Calculated properties

r2SCAN gives a rhodium atom occupying an aluminum lattice site in ordered Ga₀.₇₅Al₀.₂₅P [P4̄3m] (an ordered alloy) (remark: the spin is unsure) a number of unpaired electrons (q = +2) of 0.0. RPBE//rev-vdW-DF2 predicts that SiH₂CH₃ adsorbate on Ni/Si-terminated NiSi(111) with a preadsorbed Me-amd density of 1.9 nm⁻² (1.54 nm² cell, Me-amd: N,N'-dimethylacetamidinate) (remark: the same calculation in rev-vdW-DF2 missed its lab check on clean surfaces; the layer rearranges into a higher form than its reference, and a lower one may exist; the search may have missed a lower arrangement of the layer) has a formation energy (gas-phase references: CH₄, SiH₄, H₂) of -0.26 eV. PBEsol on HSE06 geometries predicts that the vanadium interstitial in zinc-blende Si₀.₅Ge₀.₅ (an ordered alloy, charge 0, spin 1/2, about C3v symmetry, nucleus: Si with 4 Ge at 2.39 to 2.40 Å, 4.6 Å from the atom with the most spin, mean of 6 alike) (remark: the ground state is unsure) has a local spin population from Voronoi analysis of 0.001 electrons. r²SCAN molecular dynamics predicts that one impact of a neutral 25 eV He atom on Si₃N₄ (amorphous, with F and NH, rearranged) (incident along the normal, on a line that passes 1.77 Å from H 0.7 Å above the top and 1.30 Å from N at the top, slab at 0 K) (remark: one trajectory, not a mean; a learned potential made the glass) has a maximum depth d_max of He below the topmost host atom (negative above it) of 2.05 Å, a r_min(projectile–F) over the trajectory of 1.31 Å, a r_min(projectile–H) over the trajectory of 1.30 Å, a r_min(projectile–N) over the trajectory of 1.20 Å, a r_min(projectile–Si) over the trajectory of 1.05 Å and a maximum recoil energy Er,max of Si slab atoms of 1.19 eV. HSE06 predicts that a hafnium atom occupying an aluminum lattice site adjacent to a vacant aluminum site in theta-Al₂O₃ [C2/m] (in its lowest form at each charge) (remark: the supercell may bias an open shell's anisotropy; not checked against measurements) has a min eig(Pij), elastic dipole tensor, q = -1, EF − E_VBM = 0 (positive for expansion) of -4.1 eV, a middle of the three eigenvalues of the elastic dipole P, charge state q = -1, Fermi level pinned at the VBM, P > 0 for expansion of 13.8 eV and an elastic dipole tensor, max. principal value (q = -1, EF at VBM, > 0 for expansion) of 20.1 eV. BEEF-vdW on rev-vdW-DF2 geometries gives an ordered monolayer of the thiol C12H10S (R-SH → RS* + ½ H2, R = biphenyl-4-yl) on clean Ta(110) single-crystal surface (remark: not checked against measurements; a small difference, which magnifies errors) a differential reaction energy per molecule from 4.35 to 5.21 molecules/nm² (negative = favorable) of 0.6 eV. r2SCAN gives the recoil ejection of SiF3 from the surface of Si(110), with one H on each top Si atom, then modified (added HF: 3.2 per nm²) (kick along the outward normal to the group SiF3 as a whole, which has 1 Si-Si bond to the surface and whose Si lies 0.97 Å below the highest atom, 1.25 nm² cell at 0 K) (remark: this method missed its lab check on differences between elements' cohesive energies) an E_removal (neutral SiF₃ to infinite separation, unrelaxed) of 3.24 eV. LDA on r²SCAN+rVV10 geometries gives an unsupported (101) nanosheet comprising 8 cationic layers of orthorhombic Pca21-Hf₀.₅Zr₀.₅O₂ (polar axis c, Hf and Zr in alternate planes, 1×2 cell, with 3 × (OH⁻ added on the positive face and H⁺ added on the negative face) per 74 Å² cell) (remark: not checked against measurements; includes the effect of the field from its faces' net charge; the bare film is only metastable) a formation energy per pair of surface charges from the clean film and H₂O (negative when energetically favoured) of -2.660 eV. r2SCAN gives a Zn atom (bonded to 4 O; 3.79 Å from the defect) at an O vacancy (charge +2; the missing O was bonded to 2 Ga and 1 Zn; nearest metals Ga at 1.9 Å, Ga at 2.0 Å, Zn at 2.0 Å, Zn at 3.2 Å and Ga at 3.3 Å) in gallium zinc oxide (amorphous, 2 Ga per 1 Zn) (remark: such values missed their lab check; a learned potential made the glass; includes a lasting rearrangement of the glass) a C_Q (e²qQ/h) of ⁶⁷Zn of -17.5 MHz and an EFG asymmetry parameter η of 0.84. HSE06 predicts that Ca on Ga's site next to Fe on Ga's site in β-Ga2O3 [C2/m] (charge -1, spin 5/2, on the Ga site with 6 O at a mean 2.00 Å and the Ga site with 6 O at a mean 2.00 Å, about C1 symmetry, nucleus: O with 2 Ga at 1.82 to 1.92 Å and 1 Fe at 1.98 Å, 1.98 Å from the atom with the most spin) has a Fermi contact hyperfine coupling a_iso of ¹⁷O of -13.4 MHz, an axial component of the ¹⁷O hyperfine tensor, (A∥ − A_iso)/2 of -2.59 MHz, a local spin population from Voronoi analysis of 0.119 electrons, a s-projected spin magnetization within the atom's PAW sphere of 0.008 electrons and a l = 1 component of the spin population in the atom's PAW sphere of 0.094 electrons. rev-vdW-DF2 gives P* on Co/Si-terminated CoSi₂(110) (1.2 P atoms/nm², most stable site) a wavenumber ν̃ of the lowest of three localised phosphorus vibrations in a static lattice of 176 cm^-1, a wavenumber ν̃ of the second highest of three localised phosphorus vibrations in a static lattice of 238 cm^-1 and a highest of three vibrational eigenfrequencies with only the P atom free to move of 349 cm^-1. CCSD(T)//ωB97X-D3(BJ) gives the gas-phase addition MoO2Cl2 + H2S → MoO(OH)(SH)Cl2 (remark: not checked against measurements; its basis overbinds saddles with such heavy atoms, so the barrier is probably too low) a singlet TS enthalpy relative to isolated reactants (T = 298 K) of 93.5 kJ/mol. ωB97M-V/SMD//B3LYP-D4 predicts that Cl⁻-induced Zr–O bond scission in the ZrO₂ model cluster Zr(OH)₃-OZr(OH)₃ in water (3 further explicit waters, etchant at 1 mol/L, a path on which the metal first binds the new group) (remark: this method missed its lab check; includes the metal's uptake of water; the metal may hold too few waters; forms with a further bridge, which can be much lower, were left out) has a ΔG of TS1 for Zr-Cl bond formation at 25 °C with respect to the separate reactants of -50.8 kJ/mol. RPBE//rev-vdW-DF2 gives the SiH adsorbate on Rh(100) (remark: the same calculation in rev-vdW-DF2 missed its lab check) an energy of formation from SiH₄(g) and H₂(g) of -2.11 eV. rev-vdW-DF2 gives the band of the bend of OH bonded to Hf and Si (one mode per cell) at the reacting site after the step O-HfCl3* + glycol → O-HfCl2(OCH2CH2OH)* + HCl (earlier: HfCl4 binds at O-H and loses Cl as HCl) on α-cristobalite SiO₂(101) surface with 4.9 single silanol groups per nm² (1.6 nm² cell) (remark: not checked against measurements; the product may have lower forms) an absolute IR intensity A per cell (E-field perpendicular to the surface) of 260 km/mol. PBE0-D3(BJ)/SMD//B3LYP-D4 gives Al–P bond oxidation in AlCl₂(H₂O)-PH₂ (AlP cluster model) by aqueous H₂O₂ (3 further explicit waters, etchant at 1 mol/L, multistep oxidation) (remark: this method missed its lab check; includes the metal's uptake of water; the metal may hold too few waters) a free energy of the pre-reaction complex with respect to the isolated reactants at 25 °C of 3.7 kJ/mol, a G(TS1) − G(separated reactants), 3 H transfers, 25 °C of 26.8 kJ/mol, a relative Gibbs free energy of INT1 vs. separated reactants (bond intact, no new non-water group on the metal, 25 °C) of -53.7 kJ/mol, a relative free energy of TS2 at 25 °C (Al-O bond formation, separated reactants taken as zero) of -27.1 kJ/mol, a Gibbs energy of the 2nd intermediate with respect to the infinitely separated reactants at 25 °C (bond retained, new group other than water coordinated to the metal) of -40.4 kJ/mol and a free energy at 25 °C of the third activated complex (2 hydrogen transfers) with the separated reactants taken as zero of -21.8 kJ/mol.